Calculated properties

CH3C(a) → CH3(a) + C(a), NiAl(110), Al/Ni termination
functional: r2SCAN+rVV10//rev-vdW-DF2
remark: the same calculation in rev-vdW-DF2 missed its lab check
activation barrier from the adsorbed reactant: 1.40 eV

hafnon (hafnium silicate), O monovacancy neighboring a Si monovacancy, charge -3, spin 1/2, about Cs symmetry, nucleus: Hf with 7 O at 2.12 to 2.27 Å, with the most spin
functional: DFT-HSE06
remark: hardly checked against measurements for such a metal; the orbital term is left out, and may be large; the isotropic part lacks core polarization
principal ¹⁷⁷Hf hyperfine value (smallest in size): 258 MHz
principal ¹⁷⁷Hf hyperfine value (middle in size): 275 MHz
principal ¹⁷⁷Hf hyperfine value (largest in size): 319 MHz

Se-substitutional Pt in freestanding ML 2H-WSe2
functional: dielectric-dependent range-separated hybrid r2SCAN
remark: such values missed their lab check
transition level above valence band (0/-1): 2.26 eV
transition level below conduction band (0/-1): 0.31 eV
transition level relative to the vacuum level (0/-1): -3.50 eV

gas-phase reaction Al(C2H5)F2 → AlHF2 + C2H4
functional: r2SCAN-D4//PBE0-D3(BJ)
remark: the same calculation in ωB97M-V missed its lab check on main-group barriers
activation enthalpy at 298 K (one step): 146.2 kJ/mol

gas-phase reaction SiH3(NMe2) + NH3 → SiH3(NH2) + HNMe2
functional: CCSD(T)//PBE0-D3(BJ)
remark: not checked against measurements
reaction enthalpy at 298 K: 4.6 kJ/mol

bare (111) face of copper, bis(ethylcyclopentadienyl)ruthenium adsorbed on a full inhibitor layer of butylphosphonic acid (bound by BuPO3H2 → PC4H10O3* + ½ H2; 5.4 per nm²), 1.48 nm² cell
functional: rev-vdW-DF2//r2SCAN+rVV10
remark: not checked against measurements
molecular adsorption energy (negative if bound): -0.52 eV

amorphous Si2N2O surface terminated with 1.7 NH2, 3.4 OH and 3.4 NH groups per nm², reaction O-H* + PH3 → O-PH2* + H2, 1.18 nm² cell
functional: r2SCAN+rVV10
remark: its edge-sharing tetrahedra may be unusually reactive; one patch of a glass that a learned potential made; the slab has a lower form
length of the new P-O bond in the product: 1.64 Å

O monovacancy in a free-standing SnO monolayer
functional: dielectric-dependent range-separated hybrid r2SCAN
remark: an unsure charge correction; such values missed their lab check
transition level above valence band (+2/+1): 2.12 eV
transition level below conduction band (+2/+1): 3.50 eV
transition level relative to the vacuum level (+2/+1): -4.93 eV

amorphous Ga2O3, Ga atom (bonded to 6 O at 1.90 to 2.14 Å), defect-free, quenched sample 4
functional: LAK on r2SCAN geometries
remark: such values missed their lab check; a learned potential made the glass
quadrupole coupling C_Q of ⁷¹Ga: -15.4 MHz

cubic SiC (3C, F-43m) doped with 7.6×10²⁰ cm⁻³ As (1.56% of the Si sites), periodic array of neutral dopants, at the undoped r2SCAN lattice, no spin-orbit coupling
functional: LAK on r2SCAN geometries
remark: not checked against measurements
Fermi level above the conduction band edge (undoped host with as many electrons in rigid bands): 0.410 eV
density of states at the Fermi level (undoped host with as many electrons in rigid bands): 3e+21 per eV per cm³

CH3CH(CH2)CH3 ligand loss, Al(CH3CH(CH2)CH3)Cl2* → AlCl2* + CH3CH(CH2)CH3*, on the Al/Ir-terminated (110) face of IrAl
functional: harmonic transition-state theory on r2SCAN+rVV10//rev-vdW-DF2
remark: the same calculation in rev-vdW-DF2 missed its lab check on barriers; an earlier saddle may be higher
log10 of the forward rate constant in s⁻¹ (200 °C): 13.0
log10 of the forward rate constant in s⁻¹ (300 °C): 12.9
log10 of the forward rate constant in s⁻¹ (400 °C): 12.8
log10 of the backward rate constant in s⁻¹ (300 °C, per site at unit coverages): 10.1
log10 of the reaction probability per collision from the gas (300 °C): 0.0

Au (gold) in Fm-3m, No. 225, in tension along [110], other stresses relaxed
functional: DFT-r2SCAN
remark: so low a stress is rough, and there may be a later peak
true tensile stress (at 1% tensile strain): 0.46 GPa
true tensile stress (at 2.5% tensile strain): 0.86 GPa
true tensile stress (at 3.1% tensile strain): 0.93 GPa
true tensile stress (at 3.8% tensile strain): 0.98 GPa
true tensile stress (at 4.3% tensile strain): 0.98 GPa
true tensile stress (at 5% tensile strain): 0.96 GPa

RhAl (rhodium aluminide) in Pm-3m, No. 221, free-standing (110) nanofilm (thickness 1.05 nm), 5 atomic layers, with 8 H atoms/nm² adsorbed in an ordered layer on the top face, 300 K, current along [1-10]
functional: DFT-r2SCAN
remark: not checked against measurements
ballistic conductance per width (Fermi level shifted by -0.2 eV): 6.14 G₀/nm
ballistic conductance per width (Fermi level shifted by -0.1 eV): 6.01 G₀/nm
ballistic conductance per width (Fermi level shifted by +0.1 eV): 4.88 G₀/nm
ballistic conductance per width (Fermi level shifted by +0.2 eV): 5.11 G₀/nm

complex of RuHF4 with AlH2F formed when RuF5 and AlH3 exchange ligands in the gas phase, quartet
functional: r2SCAN-D4//ωB97X-D3(BJ) (ωB97X-V for some structures)
remark: not checked against measurements; a structure keeps a stray imaginary mode
enthalpy at 298 K relative to the separated reactants: -388.8 kJ/mol

extra Cu atom in densified amorphous SiO2, charge 0, mean over cells
functional: PBEsol on r2SCAN geometries
remark: not checked against measurements; the glass is a bond-switching model
barrier to migrate 10 Å from its lowest site: 0.77 eV

(OH + H)/Si(100)-(2×1) (1 OH and 1 H per dimer, all OH on the same side of the row), reaction O-H* + MoO2Cl2 → O-MoO2Cl* + HCl, 1.18 nm² cell
functional: rev-vdW-DF2//r2SCAN+rVV10
remark: r2SCAN+rVV10 missed its lab check on barriers
activation barrier (from the adsorbed state): 0.69 eV
transition-state energy (relative to the separated reactants): -0.13 eV

N(CH3)2 ligand loss, Al(N(CH3)2)Cl2* → AlCl2* + N(CH3)2*, on the Al/Sc-terminated (111) face of Al3Sc
functional: harmonic transition-state theory on rev-vdW-DF2
remark: this method missed its lab check on barriers
log10 of the forward rate constant in s⁻¹ (200 °C): 5.3
log10 of the forward rate constant in s⁻¹ (300 °C): 6.8
log10 of the forward rate constant in s⁻¹ (400 °C): 7.8
log10 of the backward rate constant in s⁻¹ (300 °C, per site at unit coverages): 8.8
log10 of the reaction probability per collision from the gas (300 °C): 0.0

a free-standing (011) film of 8 cation layers cut from polar orthorhombic (Pca21) HfO2, polar axis c, with 1 × (3 O replaced by 2 N) on each face per 37 Å² cell
functional: LDA on r2SCAN+rVV10 geometries
remark: not checked against measurements
energy of the crystal that it was cut from relative to the bulk monoclinic (P21/c) phase: 48.6 meV per cation
vacuum level at the polarization's positive face minus that at its negative face: -1.07 eV

B2 adsorbed on the Ru(0001) surface
functional: rev-vdW-DF2
net Bader charge on the adsorbate: -0.15 e
work function change on adsorption (one adsorbate per 1.02 nm²): 0.09 eV
highest harmonic wavenumber of the adsorbate: 882 cm-1

amorphous oxide with a metal composition of In:Ga:Zn = 4:2:3, In atom (with a share of the trapped electrons; neighbours O at 2.12, 2.13, 2.13 and 2.14 Å; nearest metal In at 2.89 Å; 2.88 Å from the defect) at interstitial H (charge -1; as a hydroxyl; nearest metals Zn at 2.4 Å, Zn at 2.4 Å, Ga at 2.5 Å, Zn at 2.6 Å and Ga at 2.8 Å)
functional: HSE06 on r2SCAN geometries
remark: such values missed their lab check, which had only other elements; a learned potential made the glass; it may ionize in a larger cell; metals trap two of the electrons, and in HSE06 such forms are almost never as stable as charge +1
quadrupole coupling C_Q of ¹¹⁵In: 234 MHz
field-gradient asymmetry η: 0.53

one In atom on suspended single-layer 1T-HfSe2 with a closest-spaced pair of V_Se, one per face
functional: r2SCAN+rVV10
remark: not checked against measurements; may not be converged; the empty opening is metastable
barrier to pass through the sheet from where it lands: 0.74 eV

amorphous InGaO_x (In/Ga = 1/1), O atom (bonded to 2 In and 1 Ga; 3.83 Å from the defect) at interstitial H (charge -1; as H on metal; nearest metals Ga at 1.6 Å, In at 1.9 Å, Ga at 2.7 Å, In at 2.9 Å and Ga at 3.0 Å)
functional: HSE06 on r2SCAN geometries
remark: such values missed their lab check; a learned potential made the glass; usually not the lowest form at this charge
quadrupole coupling C_Q of ¹⁷O: 5.59 MHz

Mo–In pair (neutral atoms, isolated), lowest electronic state found, relative to the separate atoms
functional: scalar-relativistic MP2
remark: not checked against measurements; less sure, as one determinant describes the pair poorly
interaction energy (1.6 Å apart): 20.55 eV

CH3 adsorbed on Si-terminated PtSi(011) (axes b < a < c)
functional: detailed balance with unit sticking on rev-vdW-DF2
remark: this method missed its lab check on binding energies
log10 of the desorption rate constant in s⁻¹ (200 °C): -14.7
log10 of the desorption rate constant in s⁻¹ (300 °C): -9.3
log10 of the desorption rate constant in s⁻¹ (400 °C): -5.6

NH2- and NH-covered beta-phase Si3N4(0001) (6.0 and 6.0 per nm², respectively), surface N atom (bonded to 2 H and Si, and to Al of the adsorbate; donating an H bond to N; level with the adsorbate-free surface's top heavy atom; one of 2 alike) beside the adsorbed product of the step N-H* + AlEt3 → N-AlEt2* + C2H6, coverage 0.67 per nm²
functional: PBEsol ΔSCF on r2SCAN+rVV10 geometries
remark: its lab check passed, but had no case like this; the product may have lower forms
core-level N 1s binding energy (from the vacuum level of the adsorbate-free surface, calibrated to one measured line): 402.48 eV
core-level N 1s binding-energy shift (relative to the substrate's own line): 1.92 eV

R3m InGaZnO4 with 11.1% of the Zn atoms replaced by Ti (1.4×10²¹ cm⁻³), crystal with Ga and Zn in separate layers, periodic array of neutral dopants, at the undoped r2SCAN lattice, no spin-orbit coupling
functional: LAK on r2SCAN geometries
remark: not checked against measurements
shift of the valence band edge on doping (aligned at the host's cores): -0.177 eV
spectral weight kept by the valence band edge: 72 %
share of the valence band edge on Ti: 0.6 %
spin splitting of the valence band edge (minority minus majority): 0.002 eV
shift of the conduction band edge on doping (aligned at the host's cores): 0.015 eV
spectral weight kept by the conduction band edge: 98 %

reaction MoI3(g) → MoI2(g) + I(g)
functional: r2SCAN-D4//ωB97X-D3(BJ)
remark: not checked against measurements
bond dissociation energy at 0 K: 2.66 eV

adsorbate-free Co (0001) facet, reacted GaMe3 (split into CH3Ga (on Co) and 2 × CH3 (on Co)), coverage 1.19 per nm²
functional: r2SCAN on r2SCAN+rVV10 geometries
remark: other products may be lower
work function with the adsorbate: 3.91 eV

Au_Ta in a-Ru37Ta37N26, mean over sites
functional: PBEsol on r2SCAN geometries
remark: not checked against measurements; a learned potential made the glass; only 2 sites gave a value
substitution energy (against bulk Au and bulk Ta): 2.78 eV

Ti vacancy on Al-terminated L10 TiAl(100), ideal cut, lowest-energy termination
functional: RPBE
remark: the same calculation in r2SCAN missed its lab check on pure metals' adatoms; its lowest form is Al vacancy plus Al on Ti's site; uses lower magnetic states in which it wasn't relaxed
migration barrier (along [010]): 1.54 eV
activation energy of diffusion, formation plus migration (along [010], stoichiometric crystal at 300 °C): 2.67 eV
migration barrier (across [010]): 1.64 eV
activation energy of diffusion, formation plus migration (across [010], stoichiometric crystal at 300 °C): 2.76 eV

an O vacancy near the interface of SiO2 on the polar faces of GaN, 5.9 Å into the amorphous SiO2 from interface 2, the N face, (000-1), of GaN against SiO2, at a site bonded to 2 Si
functional: DFT-HSE06
remark: one site in one model; a metastable level; includes a wider rearrangement of the stack; not converged with the cell's size; this method missed its lab check
transition level above valence band of amorphous SiO2 (+1/0): 2.84 eV
transition level below conduction band of amorphous SiO2 (+1/0): 4.63 eV

decomposition of surface-bound RuF2 to RuF* and F* on Ru/Si-terminated CsCl-type RuSi (110)
functional: rev-vdW-DF2
Ru-F distance in the transition state (breaking bond): 3.04 Å
magnitude of the transition state's imaginary frequency (rigid slab): 106 cm-1
net Bader charge on the adsorbate in the transition state: -1.31 e
zero-point correction to the forward barrier: -0.02 eV